θ-Al2O3 (C2/m, no. 12), Mg_i diffusion, path: the lowest for long-range travel along one line, charge +2 / r2SCAN (remark: not checked against measurements) / migration energy 0.51 eV
NbC (Fm-3m, no. 225), vacancy-assisted cobalt migration, Nb-site substitutional–vacancy pair, vacancy also on the Nb site / optB86b-vdW on r²SCAN geometries (remark: not checked against measurements; a lower path may be missing; activation energies built on it missed their lab check) / migration energy for three-dimensional diffusion 3.76 eV / maximum saddle-point energy of the dopant-moving jumps, with the lowest dopant–vacancy pair as zero 1.08 eV
cassiterite (SnO2), migration of the Si_Sn–V_Sn pair, path: the lowest for long-range travel along one line, charge -4 / PBEsol (remark: not checked against measurements) / migration energy 2.26 eV
TaN (P-6m2), Ru migration by the vacancy mechanism, on Ta's site, paired with a vacancy of Ta / r2SCAN (remark: not checked against measurements; activation energies built on it missed their lab check) / E_m in the (001) plane 3.57 eV / upper limit on the migration energy for diffusion in all three dimensions 4.72 eV / maximum saddle-point energy of the dopant-moving jumps, with the lowest dopant–vacancy pair as zero 3.19 eV
surface V_Ca on CaSi(010) (CrB prototype, Ca termination), ideal surface with the energetically preferred termination / PBEsol (remark: the same calculation in r2SCAN missed its lab check on pure metals' adatoms) / hopping barrier along [001] 1.34 eV / activation energy for diffusion along [001] (formation + migration), stoichiometric crystal at 300 °C 2.31 eV / migration energy perpendicular to [001] 1.68 eV / activation energy Q for diffusion transverse to [001], formation plus migration, at exact stoichiometry and 300 °C 2.65 eV
Si2N2O (Cmc21, no. 36), La_i diffusion, path: the lowest for long-range travel along one line, charge +3 / PBEsol (remark: not checked against measurements) / migration energy 1.57 eV / activation volume for migration (positive when the barrier increases with pressure) -0.2 Å^3 / ∂E_m/∂ε_biax in the (001) plane, tensile strain positive -25 meV/% / strain sensitivity of the diffusion (migration) barrier, ∂E_m/∂ε, uniaxial stress along [100], tension positive 15 meV/%
Ti2AlC (P63/mmc, no. 194), vacancy-assisted silicon migration, Al-site substitutional–vacancy pair, vacancy also on the Al site / optB86b-vdW on r²SCAN geometries (remark: not checked against measurements; activation energies built on it missed their lab check) / E_m in the (001) plane 0.85 eV / maximum saddle-point energy of the dopant-moving jumps, with the lowest dopant–vacancy pair as zero 0.72 eV
diffusion of the Si vacancy in bulk Pnma NiSi / RPBE+D4 (remark: the same calculation in r2SCAN missed its lab check; its dispersion energy is unsure) / E_m 0.95 eV
TaSi2 (P6222, no. 180), vacancy-assisted copper migration, Ta-site substitutional–vacancy pair, vacancy also on the Ta site / RPBE on r²SCAN geometries (remark: not checked against measurements; an upper bound; activation energies built on it missed their lab check) / migration energy for three-dimensional diffusion 5.09 eV / maximum saddle-point energy of the dopant-moving jumps, with the lowest dopant–vacancy pair as zero 1.71 eV
Ti2CN (I41/amd, no. 141), Ag_i diffusion, alloy with ordered site occupancies / r2SCAN (remark: not checked against measurements) / activation energy for migration in the [100] direction 1.53 eV / migration energy for three-dimensional diffusion 1.62 eV / solution energy at the highest saddle point, relative to bulk Ag 12.47 eV / energy of the true interstitial relative to the lowest-energy configuration, in which it occupies a host site 0.59 eV / direct interstitial hopping barrier (no intermediate substitutional configuration) 0.94 eV
monoclinic ZrO2 (P21/c, no. 14), migration of the Si_Zr–V_Zr pair, path: the lowest for long-range travel within one plane, charge -4 / r2SCAN (remark: not checked against measurements) / migration energy 4.56 eV
TiB2 (P6/mmm), Cu migration by the interstitial mechanism / r2SCAN (remark: not checked against measurements) / E_m in the (001) plane 1.01 eV / migration energy for three-dimensional diffusion 1.83 eV / energy of the true interstitial relative to the lowest-energy configuration, in which it occupies a host site 0.63 eV / direct interstitial hopping barrier (no intermediate substitutional configuration) 0.38 eV
RuAl (Pm-3m, no. 221), vacancy-assisted tin migration, Al-site substitutional–vacancy pair, vacancy also on the Al site / optB86b-vdW on r²SCAN geometries (remark: not checked against measurements; a structure wasn't relaxed in its final electronic state; activation energies built on it missed their lab check) / migration energy for three-dimensional diffusion 3.15 eV / maximum saddle-point energy of the dopant-moving jumps, with the lowest dopant–vacancy pair as zero 3.14 eV
Al2Lu (Fd-3m), interstitial Lu / PBEsol (remark: the same calculation in r2SCAN missed its lab check on diffusion in compounds; its lowest form is Lu on Al's site plus Al interstitial; a lower path may exist) / migration energy 1.25 eV / Q (formation plus migration), stoichiometric crystal at 300 °C 5.84 eV / migration barrier E_m (reference: lowest metastable intermediate on the minimum-energy path) 0.04 eV
diffusion of the Si self-interstitial along the coincidence interface of Si-terminated CoSi2(111) with N-terminated WC-type TaN(0001), lattices matched 7:12 by surface cells, in-plane rotation 10.9°, TaN lattice strained to fit by -2.2% and -2.2% / PBEsol (remark: the same calculation in r2SCAN missed its lab check; an idealized interface; a path might leave an antisite behind; a lower structure may exist; the clean interface may be only metastable) / migration barrier E_m, [-101] direction 2.08 eV / migration barrier E_m, [1-21] direction 2.08 eV
CaF2 (Fm-3m), Cu migration by the vacancy mechanism, path: the lowest for long-range travel, on Ca's site, paired with a vacancy of Ca, charge -2 / r2SCAN (remark: not checked against measurements) / migration energy 1.85 eV